Q: What does RPBE on r2SCAN geometries give for dissolved Sc in RuSi (Pm-3m) (rich limits set by the pure elements or spontaneous vacancies, ignoring other compounds) (remark: the same calculation in r2SCAN missed its lab check)?
A: The equilibrium activation energy for diffusion by the Si vacancy mechanism, relative to its most stable site (Ru-rich limit) is 3.06 eV and the equilibrium E_a for Si-vacancy-assisted diffusion from the ground-state site, Si-rich is 3.53 eV.

Q: What does PBEsol on r2SCAN geometries give for dissolved Be in TiSi2 (Cmcm) (rich limits set by the pure elements or spontaneous vacancies, ignoring other compounds) (remark: the same calculation in r2SCAN missed its lab check)?
A: The equilibrium activation energy for diffusion by the Si vacancy mechanism, relative to its most stable site (Ti-rich limit) is 1.31 eV and the equilibrium E_a for Si-vacancy-assisted diffusion from the ground-state site, Si-rich is 2.32 eV.

Q: What does optB86b-vdW on r2SCAN geometries give for Be in solid solution in niobium disilicide (NbSi2) (P6222) (rich limits from the elemental reference phases or the onset of spontaneous vacancy formation, neglecting secondary compound phases) (remark: the same calculation in r2SCAN missed its lab check)?
A: The equilibrium activation energy for diffusion by the Si vacancy mechanism, relative to its most stable site (Nb-rich limit) is 2.52 eV and the equilibrium E_a for Si-vacancy-assisted diffusion from the ground-state site, Si-rich is 3.32 eV.

Task: estimate the RPBE on r2SCAN geometries result for Cd in solid solution in zirconium disilicide (ZrSi2) (Cmcm) (rich limits from the elemental reference phases or the onset of spontaneous vacancy formation, neglecting secondary compound phases) (remark: the same calculation in r2SCAN missed its lab check).
Answer: equilibrium activation energy for diffusion by the Si vacancy mechanism, relative to its most stable site (Zr-rich limit) 1.20 eV and equilibrium E_a for Si-vacancy-assisted diffusion from the ground-state site, Si-rich 2.03 eV